First-principles data

Crystal	System	Method	Remark	Result
second transition state in the aqueous cleavage of the Si-O bond of Si(OH)F2-OH by HF	3 further explicit waters, etchant at 1 mol/L, associative path; at this point: H transfer	ωB97M-V/SMD//B3LYP-D4	-	Wiberg bond index (WBI) for the Si-O bond to the departing group 0.61; IAO charge on the central Si atom 2.02 e; IAO atomic charge on the departing O atom -0.79 e
unimolecular decomposition of AlHCl(g) to AlCl(g) and H(g)	-	PBE0-D3(BJ)//ωB97X-D3(BJ)	not checked against measurements	BDE at 0 K 1.54 eV
protolytic elimination of HBr from BBr3 + N2H4 to form BBr2NHNH2 in the gas phase	-	ωB97M-V//ωB97X-D3(BJ)	-	enthalpy of reaction at 298 K -81.5 kJ mol⁻¹; Gibbs free energy of reaction at 100 °C and 1 bar -78.6 kJ mol⁻¹; Gibbs free energy of reaction at 200 °C and 1 bar -78.1 kJ mol⁻¹; Gibbs free energy of reaction at 300 °C and 1 bar -77.6 kJ mol⁻¹; Gibbs free energy of reaction at 400 °C and 1 bar -77.3 kJ mol⁻¹
parallel heterobilayer of PtSe2 on GaSe with AbbA BcA stacking	bottom-up stacking notation, uppercase anions, strained into a commensurate 1×1 cell	HSE06 on r2SCAN+rVV10 geometries	not checked against measurements	theoretical band gap 1.77 eV
aqueous-phase HF attack on a GeH(GeH3)2–H cluster representing germanium with cleavage of the Ge–H bond	adduct-free direct pathway, 1 M etchant, 2 added explicit waters	LC-ωPBE-D3(BJ)/SMD//B3LYP-D4	this method missed its lab check; the change with temperature is unreliable; ωB97M-V's barriers for Ge and SiGe are far above those from measured etch rates	log₁₀(k_TST/s⁻¹) per bond (80 °C, [etchant] = 1 M) -11.7
gaseous AlCl2(PH3)	name: dichloro(phosphine)aluminium	binary-encounter-Bethe (BEB) theory on Hartree-Fock orbitals with an ωB97M-V threshold	not checked against measurements	total ionization cross section at an incident electron energy of 50 eV 13.8 Å²; total ionization cross section at an incident electron energy of 70 eV 14.0 Å²; total ionization cross section at an incident electron energy of 100 eV 13.1 Å²; total ionization cross section at an incident electron energy of 200 eV 9.82 Å²; total ionization cross section at an incident electron energy of 500 eV 5.50 Å²; total ionization cross section at an incident electron energy of 1000 eV 3.26 Å²
antipolar orthorhombic Pbca ZrO2 with an yttrium cation fraction of 6.25% and a compensating oxygen-vacancy concentration of 1.56% of O sites	coherent with the (111) plane of the polar phase at +3% biaxial strain, in its own most stable orientation, one SQS supercell (Zr30Y2O63)	r²SCAN	not checked against measurements	energy with respect to the monoclinic-phase film 44.6 meV per formula unit
amorphous SiO2 with 4.1 OH per nm²	band of the O-H stretch of hydrogen-bonded OH bonded to Si (one mode per cell) at the reacting site after the step O-H* + O-SiMe2(NMe2)* → (O)2SiMe2* + HNMe2 (earlier: SiMe2(NMe2)2 binds at O-H and loses NMe2 as HNMe2), 1.5 nm² cell	rev-vdW-DF2	not checked against measurements; one small patch, and a learned potential made the glass; the product may have lower forms	surface-normal component of the infrared intensity per cell 4.5 km/mol